Computed values

| formula | symmetry | system | functional | remark | result |
|---|---|---|---|---|---|
| Mg2CdZnS4 | I-42m, no. 121 | Li replacing Zn (Li_{Zn}) | r2SCAN with HSE06 band edges | - | unpaired electrons (charge +1) 0.00; unpaired electrons (charge 0) 1; unpaired electrons (charge -1) 0.00 |
| olivine-type Mg2SnS4 | - | Al replacing Mg (Al_{Mg}), Wyckoff position 4a (0, 0, 0) | r2SCAN with HSE06 band edges | - | unpaired electrons (charge +1) 0.00; unpaired electrons (charge 0) 1; unpaired electrons (charge -1) 0.00 |
| ordered Ge0.1875Si0.8125 | P1, no. 1 | In replacing Ge (In_{Ge}), Wyckoff position 1a (0.5, 0.82, 0.06) | r2SCAN with HSE06 band edges | - | unpaired electrons (charge 0) 1; unpaired electrons (charge -1) 0.00 |
| Bi(BF4)3 | P6_3/m, no. 176 | H in an interstitial position (H_{i}) | r2SCAN with HSE06 band edges | - | unpaired electrons (charge +1) 0.00; unpaired electrons (charge 0) 1; unpaired electrons (charge -1) 0.00 |
| La3Mo4O16F | P-1, no. 2 | Cl replacing O (Cl_{O}), Wyckoff 2i, at 0.45 0.83 0.0 in direct coordinates | r2SCAN with HSE06 band edges | further charges may be stable | unpaired electrons (charge +1) 0.00; unpaired electrons (charge 0) 1 |
| CaTiTeO6 | P312, no. 149 | H in an interstitial position (H_{i}) | r2SCAN with HSE06 band edges | - | unpaired electrons (charge +1) 0.00; unpaired electrons (charge 0) 1; unpaired electrons (charge -1) 0.00 |
| ordered Ga0.5Al0.5Sb | I-42d, no. 122 | Ga-site vacancy (V_{Ga}) | r2SCAN+rVV10 with HSE06 band edges | further charges may be stable | unpaired electrons (charge +1) 0.00; unpaired electrons (charge -1) 0.00; unpaired electrons (charge -2) 1; unpaired electrons (charge -3) 0.00 |
| zinc(II) oxide | - | P replacing O (P_{O}) | r2SCAN with HSE06 band edges | - | unpaired electrons (charge +3) 0.00; unpaired electrons (charge +1) 0.00; unpaired electrons (charge 0) 1; unpaired electrons (charge -1) 0.00 |
| HfO2 | Pca21 | Na on Hf's site | r2SCAN with HSE06 band edges | further charges may be stable | unpaired electrons (charge -1) 0.00; unpaired electrons (charge -2) 1; unpaired electrons (charge -3) 0.00 |
| ordered Mg0.75Zn0.25O | P-43m, no. 215 | Co replacing Mg (Co_{Mg}) | r2SCAN with HSE06 band edges | further charges may be stable | unpaired electrons (charge +2) 5; unpaired electrons (charge +1) 4; unpaired electrons (charge 0) 3 |
| ordered Cd0.75Zn0.25S | P-43m, no. 215 | Li replacing Cd (Li_{Cd}) | r2SCAN with HSE06 band edges | - | unpaired electrons (charge +1) 0.00; unpaired electrons (charge 0) 1; unpaired electrons (charge -1) 0.00 |
| MgTeO4 | P2/c, no. 13 | O interstitial (O_{i}) | r2SCAN with HSE06 band edges | further charges may be stable | unpaired electrons (charge +1) 1; unpaired electrons (charge 0) 0.00 |
| ZnBe2S3 | Fdd2, no. 43 | S antisite on the Zn site (S_{Zn}) | r2SCAN with HSE06 band edges | - | unpaired electrons (charge +2) 0.00; unpaired electrons (charge +1) 1; unpaired electrons (charge 0) 0.00; unpaired electrons (charge -1) 1; unpaired electrons (charge -2) 0.00 |
| GaAl3O6 | P-1 | Mg on Ga's site | r2SCAN with HSE06 band edges | further charges may be stable | unpaired electrons (charge 0) 1; unpaired electrons (charge -1) 0.00 |
| dysprosium niobate | I4_1/a, no. 88 | vanadium replacing Nb | r2SCAN with HSE06 band edges | further charges may be stable | unpaired electrons (charge +2) 0.00; unpaired electrons (charge 0) 0.00; unpaired electrons (charge -1) 1; unpaired electrons (charge -2) 2 |
| α-dibismuth trimolybdenum dodecaoxide | - | Mo-site vacancy (V_{Mo}), at (0.26, 0.13, 0.8) on a 4e lattice site | r2SCAN with HSE06 band edges | - | unpaired electrons (charge +3) 1; unpaired electrons (charge +2) 0.00; unpaired electrons (charge +1) 1; unpaired electrons (charge 0) 0.00; unpaired electrons (charge -1) 1; unpaired electrons (charge -2) 2 |
| TaVO5 | P2_1/c, no. 14 | vanadium antisite on the Ta site, at (0.06, 0.25, 0.36) on a 4e lattice site | r2SCAN with HSE06 band edges | - | unpaired electrons (charge +3) 1; unpaired electrons (charge 0) 0.00; unpaired electrons (charge -1) 1; unpaired electrons (charge -2) 2 |
| Ba4Hf3O10 | I4/mmm, no. 139 | vanadium replacing Hf, at (0, 0, 0.14) on a 4e lattice site | r2SCAN with HSE06 band edges | - | unpaired electrons (charge +1) 0.00; unpaired electrons (charge 0) 1; unpaired electrons (charge -1) 2; unpaired electrons (charge -2) 3 |
| X2-Y2SiO5 | C2/c | Si vacancy | r2SCAN with HSE06 band edges | - | unpaired electrons (charge -4) 0.00 |
| rock-salt CaS | Fm-3m | Mn on Ca's site | r2SCAN with HSE06 band edges | - | unpaired electrons (charge +2) 3; unpaired electrons (charge +1) 4; unpaired electrons (charge 0) 5 |
| LiTlNd2Mo4O16 | C2/c, no. 15 | N replacing O (N_{O}), Wyckoff site 8f, x = 0.15, y = 0.17, z = 0.04 | r2SCAN with HSE06 band edges | - | unpaired electrons (charge +3) 0.00; unpaired electrons (charge +2) 1; unpaired electrons (charge +1) 0.00; unpaired electrons (charge 0) 1; unpaired electrons (charge -1) 0.00 |
| Ga2Si2O7 | P2_1/c, no. 14 | F replacing O (F_{O}), at (0.3, 0.51, 0.15) on a 4e lattice site | r2SCAN with HSE06 band edges | - | unpaired electrons (charge +1) 0.00; unpaired electrons (charge 0) 1; unpaired electrons (charge -1) 0.00 |
| germanium | - | Ru substitutional (Ru_{Ge}) | r2SCAN with HSE06 band edges | further charges may be stable | unpaired electrons (charge 0) 0.00; unpaired electrons (charge -1) 1 |
| ordered Sn0.25Ge0.75O2 | Immm, no. 71 | Al replacing Ge (Al_{Ge}), 4f position, fractional coordinates 0.25, 0.5, 0 | r2SCAN with HSE06 band edges | further charges may be stable | unpaired electrons (charge 0) 1; unpaired electrons (charge -1) 0.00 |